Simulation summary

According to HSE06, a (001) slab of tetragonal InRh4Sn6 (space group I-42m) (4.8 Å film) (remark: doubtful: it includes the strain energy of another functional's geometry) has a specific surface energy of 1.14 J/m². At the PBEsol level, a (010) slab of orthorhombic Al5CuRh6 (space group Cmmm) (6.3 Å film) shows a specific surface energy of 2.33 J/m². At the SOGGA level, the (110) surface of Nb3Ir4Zn (space group P4/mmm) (10.1 Å film) (remark: doubtful: it includes the strain energy of another functional's geometry) shows a specific surface energy of 3.00 J/m². According to r2SCAN, a (10-10) slab of rhombohedral NSc3Zn (space group R-3c) (5.3 Å film) has a specific surface energy of 1.80 J/m². At the HSE06 level, a (110) slab of tetragonal Co2CuHf3 (space group P4/mmm) (4.4 Å film) (remark: doubtful: it includes the strain energy of another functional's geometry) shows a specific surface energy of 1.63 J/m². According to r2SCAN, a (100) slab of orthorhombic AgK2Se4V (space group Fddd) (4.4 Å film) has a specific surface energy of 0.71 J/m². According to HSE03, a (010) slab of orthorhombic Al2MoTi (space group Imm2) (10.5 Å film) (remark: doubtful: it includes the strain energy of another functional's geometry) has a specific surface energy of 1.98 J/m². According to MACE-MPA-0+D3(BJ) (machine-learned potential), a (11-20) slab of rhombohedral OSc (space group R-3m) (6.6 Å film) has a specific surface energy of 0.98 J/m². According to PET-MAD-S 1.6 (machine-learned potential), a (010) slab of orthorhombic PdTa4 (space group Fmmm) (9.0 Å film) has a specific surface energy of 2.47 J/m². According to GAM, the (100) surface of ScTiTaO6 (space group P42nm) (9.4 Å film) (remark: doubtful: it includes the strain energy of another functional's geometry) has a specific surface energy of 0.70 J/m². At the HSE06 level, a (001) slab of orthorhombic Br4CsGa (space group Pnma) (10.0 Å film) shows a specific surface energy of 0.03 J/m². At the HSE06 level, a (0001) slab of trigonal Pd2Se3Sn (space group P-3m1) (15.0 Å film) (remark: doubtful: it includes the strain energy of another functional's geometry) shows a specific surface energy of 0.23 J/m². According to HSE06, the (100) surface of Zr5TiC6 (space group C2/m) (20.8 Å film) (remark: doubtful: it includes the strain energy of another functional's geometry) has a specific surface energy of 1.61 J/m². At the HSEsol level, the (110) surface of La5Cu4Zn (space group P4/mmm) (10.2 Å film) (remark: doubtful: it includes the strain energy of another functional's geometry) shows a specific surface energy of 0.88 J/m². At the PET-OMAD-S (machine-learned potential) level, a (110) slab of tetragonal CuIr2Zn (space group P4mm) (7.7 Å film) shows a specific surface energy of 2.34 J/m². At the PET-MAD-S 1.6 (machine-learned potential) level, a (10-10) slab of trigonal Ga6RhSr2 (space group P-3m1) (5.2 Å film) shows a specific surface energy of 0.55 J/m².